Calculated properties

bare Si(100) p(2×2) surface with tilted dimers, surface Si atom (bonded to 3 Si, and to N of the adsorbate; 0.4 Å below the adsorbate-free surface's top heavy atom) beside intact adsorbed HNMe2, adsorbate coverage of 0.85 per nm²; HSE06 ΔSCF on r2SCAN+rVV10 geometries; EB(Si 2p3/2) (adsorbate-free surface E_vac = 0, calibrated to one experimental line) 105.04 eV; EB(Si 2p3/2) − EB(substrate Si 2p3/2) 0.74 eV
reaction Cu(CF3C(O)CC(CF3)O)(cod)* → Cu(cod)* + CF3C(O)CC(CF3)O* on Al-terminated θ-CuAl2(001), cod: 1,5-cyclooctadiene; optB88-vdW//rev-vdW-DF2 (remark: the same calculation in rev-vdW-DF2 missed its lab check; the barrier may be far too high, as the path may not begin at the reactant's lowest pose); activation energy from the adsorbed reactant 0.45 eV
a Si dangling bond (backed by three Si) near the interface of HfO2/SiO2 on Si(001), 0.6 Å into the Si from interface 4, the lower (001) face of Si against SiO2, total charge 0, reaction: Si• + NH3 → Si-NH2 + H; LC-ωPBE (remark: one path at one site in one model; the bonds that change differ from those named; the released atom ends up bonded, not free; not checked against measurements); forward activation energy 1.43 eV
amorphous In-Zn oxide (In:Zn = 5:1), In atom (bonded to 5 O at 2.03 to 2.29 Å), defect-free, quenched sample 2; r2SCAN with semicore states (remark: such values missed their lab check, which had only other elements; a learned potential made the glass); indium-115 quadrupolar coupling C_Q 304 MHz
gas-phase proton-transfer reaction TaBr5 + CH3OH → Ta(CH3O)Br4 + HBr; ωB97X-D3(BJ); entropy of reaction at 298 K and 1 bar 5.8 J/(mol K); reaction zero-point energy change ΔE_ZPE -10.0 kJ/mol
RuAl [Pm-3m], free-standing 0.63 nm thick (110) film, 3 atomic layers, 300 K, current along [001]; PBEsol + non-self-consistent spin-orbit coupling on rescaled r2SCAN geometries (remark: not checked against measurements); conductance per unit width in the ballistic limit (Fermi energy shifted by -0.2 eV) 9.65 G₀/nm; conductance per unit width in the ballistic limit (Fermi energy shifted by -0.1 eV) 9.14 G₀/nm; conductance per unit width in the ballistic limit (Fermi energy shifted by +0.1 eV) 8.47 G₀/nm; conductance per unit width in the ballistic limit (Fermi energy shifted by +0.2 eV) 7.80 G₀/nm
elementary step SiCl3I* → SiCl3* + I* on the Si termination of C54-TiSi2(111) at 8.8 nm⁻² Si precoverage, surface cell area 1.36 nm²; r2SCAN+rVV10//rev-vdW-DF2 (remark: the same calculation in rev-vdW-DF2 missed its lab check on clean surfaces' barriers); activation energy from the adsorbed reactant 0.52 eV; activation barrier for the back reaction starting from separately adsorbed products 1.43 eV; TS energy vs. gas-phase reactant 0.03 eV
clean (110) surface of molybdenum, reaction Ru(EtCp)2 → Ru(EtCp)* + EtCp* (Ru(EtCp)2 = bis(ethylcyclopentadienyl)ruthenium) at a full inhibitor layer of butylphosphonic acid (bound by BuPO3H2 → PC4H10O3* + ½ H2; 5.9 per nm²), less one molecule per cell,, 10 Pa gas pressure, 1.54 nm² cell; transition-state theory on optB88-vdW//r2SCAN+rVV10 (remark: not checked against measurements; a surface atom is drawn up, over an unknown barrier; from a constrained structure, not a true saddle; its electronic state is in doubt; the reference layer relaxed to a lower form; with estimated vibrations); log10 k_fwd (k_fwd in s⁻¹, adsorbed reactant) at 250 °C -69.3
non-crystalline In–Ga–Zn oxide with [In]:[Ga]:[Zn] = 3:1:1, O atom (bonded to 3 In and 1 Zn; 2.90 Å from the defect) at an O vacancy holding one H (charge -1; as H on metal; the missing O was bonded to 2 In and 2 Zn; nearest metals Ga at 1.6 Å, In at 1.6 Å, Zn at 2.1 Å, Ga at 3.2 Å and Zn at 3.4 Å); HSE06 on r2SCAN geometries (remark: such values missed their lab check; a learned potential made the glass; it may ionize in a larger cell; metals trap two of the electrons, and in HSE06 such forms are almost never as stable as charge +1); ¹⁷O C_Q -2.52 MHz
a-Ga-Zn-O (cation ratio Ga:Zn = 1:1), Zn atom (bonded to 4 O; 3.78 Å from the defect) at interstitial H (charge -1; as H on metal; nearest metals Zn at 1.7 Å, Zn at 1.8 Å, Ga at 2.5 Å, Zn at 3.1 Å and Ga at 3.3 Å); HSE06 on r2SCAN geometries (remark: such values missed their lab check; a learned potential made the glass; usually not the lowest form at this charge); C_Q (e²qQ/h) of ⁶⁷Zn 13.6 MHz
gas-phase dissociative ionization e⁻ + Ti(C5Me5)(OMe)2 → Ti(C5Me5)(OMe)⁺ + OCH3 + 2 e⁻; r2SCAN-D4//ωB97X-D3(BJ) (remark: not checked against measurements); thermochemical threshold at 0 K 9.93 eV
rutile SnO2, defect pair of a N substitutional on O and a N substitutional on O (N_O–N_O), lowest-energy structure taken separately for each charge; HSE06 hybrid DFT (remark: the supercell may bias an open shell's anisotropy; not checked against measurements); gradient of formation energy against tensile biaxial strain, (001) plane, charge -1, p-type limit (EF at VBM) -89 meV/%; lowest slope of formation energy vs. tensile strain among defect orientations, uniaxial stress along [100], charge -1, Fermi level at the valence band maximum -30 meV/%; max ∂E_form/∂ε for [100] uniaxial stress, tension positive, maximum taken over orientations, charge state q = -1, εF = VBM -7 meV/%
AlN (wurtzite), Mg content 16.7% and Ta content 8.33% of cation sites, (0001) film, equibiaxial strain -2%, one SQS realization, cell contents Al36Mg8Ta4N48; r2SCAN+rVV10 (remark: not checked against measurements); unit-cell edge length a 3.116 Å; unit-cell edge c 5.098 Å
gas-phase reaction Ge(OiPr)4 → Ge(OiPr)3 + OiPr; a collision-limit estimate on ωB97M-V//PBE0-D3(BJ) (remark: not checked against measurements); log10 of the upper-bound first-order rate constant (s⁻¹) in the high-pressure limit at 200 °C -21.9; log10 of the upper-bound first-order rate constant (s⁻¹) in the high-pressure limit at 300 °C -14.4; log10 of the upper-bound first-order rate constant (s⁻¹) in the high-pressure limit at 400 °C -9.1
bare AlN(10-10), surface Al atom (bonded to 3 N, and to F of the adsorbate; 0.1 Å below the adsorbate-free surface's top heavy atom; one of 2 alike) beside reacted SiF4 (split into F3Si (on Al and N) and F (on Al)), coverage 1.08 per nm²; r2SCAN ΔSCF on r2SCAN+rVV10 geometries (remark: its lab check passed, but had no case like this; its calibration, in a metal, may not carry over; other products may be lower); EB(Al 2p3/2) (adsorbate-free surface E_vac = 0, calibrated to one experimental line) 78.42 eV
tetragonal (P42/nmc) ZrO2 with Si on 12.5% of the cation sites, with the dopants clustered on neighbouring sites, stress-free, Zr28Si4O64 cell; r2SCAN meta-GGA (remark: not checked against measurements; the tetragonal cell is distorted, and is tetragonal only on average); minimum pseudocubic lattice parameter 5.053 Å; intermediate pseudocubic lattice constant 5.076 Å; max(apc, bpc, cpc) 5.197 Å
MoNiP8 [P-31c], r2SCAN structure; r2SCAN + Boltzmann transport with a constant relaxation time (remark: this method missed its lab check on Hall coefficients for a constant mean free path; the mean Hall coefficient's sign depends on the scattering that is assumed); weak-field ordinary Hall coefficient at 295 K with the magnetic field along the a axis -26.0 ×10⁻¹⁰ m³/C; ordinary Hall coefficient R0 in the low-field limit (T = 295 K, H ∥ c, negative for electrons) -34.7 ×10⁻¹⁰ m³/C; ordinary RH at 295 K (low-field limit, directional average, negative if electron-like) -28.9 ×10⁻¹⁰ m³/C
interstitial F in amorphous In-Ga-Zn oxide (In:Ga:Zn = 4:1:1), at a site where it rests at charge -1 as a fluoride ion, with F bonded to In at 2.11 Å, In at 2.18 Å, Fermi level at the conduction band minimum, against ½F2; HSE06 hybrid DFT (remark: a learned potential made the glass; not checked against measurements; one site in one model); E^f (q = -1) -3.20 eV
Ga-doped rutile TiO2 with 2 Ga replacing Ti and 1 O vacancy per 8 formula units, most stable ordering identified (Cm), optimized at zero stress, undistorted rutile axes labeled so that a ≤ b; DFT-LDA (remark: the same calculation in PBEsol on the r2SCAN+rVV10 structure missed its lab check); optical dielectric constant ε_opt (E ∥ a) 6.14; ε∞ along b 6.14; clamped-ion dielectric constant in the c direction 7.02
gas-phase protolysis CoCp2 + HI → CoCpI + CpH; PW6B95-D3(BJ)//ωB97X-D3(BJ) (remark: the same calculation in ωB97M-V missed its lab check on activation energies); enthalpy of activation at 298 K relative to the separated reactants on the quartet path 60.1 kJ/mol
gaseous Nb(NtBu)(OH)3, name: (tert-butylimido)trihydroxoniobium; ωB97X-D3(BJ); Hirshfeld charge on Nb 0.91 e; NtBu Hirshfeld charge -0.27 e; sum of the O and H Hirshfeld charges in each hydroxo ligand -0.22 e
Ge(100)-(2×1) with the dangling bond of each dimer atom saturated by H, band of the Ge-H stretch of GeH bonded to three Ge (5 modes per cell) at the reacting site before the step Ge-H* + Hf(NEtMe)4 → Ge-Hf(NEtMe)3* + HNEtMe, cell area 1.3 nm²; DFT (PBEsol); intensity-weighted mean harmonic frequency 1998 1/cm
tetragonal (P42/nmc) ZrO2 co-doped with Gd on 6.25% and Ga on 6.25% of the cation sites, with compensating vacancies on 3.12% of the O sites, fully relaxed, single Zr28Gd2Ga2O62 SQS; r2SCAN+rVV10; Q_Bader(Gd), mean 2.23 e; Q_Bader(Zr), mean 2.69 e; Q_Bader(Ga), mean 1.99 e; Q_Bader(O), mean -1.35 e
CH3OH adsorbed on Ru(0001) with an O precoverage of 11.8 nm⁻², surface cell area 1.02 nm²; rev-vdW-DF2; shortest O-Ru distance (adsorbate O, surface Ru) 2.21 Å; d_max(C-H) within the adsorbate 1.10 Å; d_C–O of the adsorbed species 1.46 Å; d_O–H of the adsorbed species 0.98 Å
dissociative electron ionisation of an isolated BiF3 molecule into BiF2⁺, atomic fluorine and 2 outgoing electrons; B2GP-PLYP-D3(BJ)//ωB97X-D3(BJ) (remark: not checked against measurements); thermochemical threshold at 0 K 13.06 eV
the gas-phase reaction MoCl4(NCMe)2 → MoCl3(NCMe)2 + Cl, NCMe: acetonitrile; a collision-limit estimate on ωB97M(2)//PBE0-D3(BJ) (remark: not checked against measurements; a ground state's spin is unsure); log10 of the upper-bound first-order rate constant (s⁻¹) in the high-pressure limit at 200 °C -14.3; log10 of the upper-bound first-order rate constant (s⁻¹) in the high-pressure limit at 300 °C -8.9; log10 of the upper-bound first-order rate constant (s⁻¹) in the high-pressure limit at 400 °C -5.1
gaseous SiCl3N(C(CH3)(NCH3))(CH3); PBE0-D3(BJ); longest Si–Cl bond distance 2.12 Å
low-density amorphous InGaZnO4 (5.24 g/cm³), O atom (bonded to 2 In and 1 Ga; 2.99 Å from the defect) at an O vacancy holding one H (charge +1; as H on metal; the missing O was bonded to 1 Ga and 2 Zn; nearest metals Ga at 1.6 Å, Zn at 2.0 Å, Zn at 2.1 Å, Zn at 3.4 Å and Ga at 3.6 Å); r2SCAN meta-GGA (remark: not checked against measurements; a learned potential made the glass; without the cell's charged background, about 0.2 eV higher per unit of positive charge; with the core hole its sign may differ); O 1s binding energy shift without final-state effects, relative to the O average in the defect-free film -0.21 eV; ΔEB(O 1s, initial state) with respect to the same site in the defect-free cell 0.23 eV
ferroelectric orthorhombic HfO2, oxygen divacancy (V_O–V_O), charge -1, spin 1/2, on the O site with 4 Hf at a mean 2.18 Å and the O site with 4 Hf at a mean 2.18 Å, about C1 symmetry, nucleus: Hf with 5 O at 2.10 to 2.23 Å, with the most spin; PBEsol on HSE06 geometries (remark: this charge is never the stable one; the electron may be partly the host's own); Voronoi spin population of the atom 0.235 electrons
the reaction SiH3SiH* → SiH3* + SiH* on Si-terminated hexagonal MoSi2(10-11); harmonic transition-state theory on r2SCAN+rVV10//rev-vdW-DF2 (remark: the same calculation in rev-vdW-DF2 missed its lab check on barriers; the surface itself rearranges; an earlier saddle may be higher); log10 of the forward rate constant in s⁻¹ at 200 °C 5.4; log10 of the forward rate constant in s⁻¹ at 300 °C 6.8; log10 of the forward rate constant in s⁻¹ at 400 °C 7.8
a Ge dangling bond (backed by three Ge) with added H near the interface of HfO2 on Ge(001), 0.4 Å into the Ge from interface 1, the upper (001) face of Ge against HfO2; r2SCAN meta-GGA (remark: one site in one model; a lower structure may be missing; not checked against measurements); reaction energy ΔE for passivation with a reservoir of H2 molecules (Fermi level in the middle of the germanium band gap, negative when exothermic) -0.28 eV
decomposition of surface-bound Ir(cyclo-C(CH2)CHCHCHCH) to adsorbed Ir and adsorbed cyclo-C(CH2)CHCHCHCH on iridium (111); harmonic transition-state theory on r2SCAN+rVV10//rev-vdW-DF2 (remark: the same calculation in rev-vdW-DF2 missed its lab check on barriers); log10 of the forward rate constant in s⁻¹ at 200 °C 1.4; log10 of the forward rate constant in s⁻¹ at 300 °C 3.1; log10 of the forward rate constant in s⁻¹ at 400 °C 4.4; log10 of the backward rate constant in site⁻¹ s⁻¹ at 300 °C and unit coverages 4.3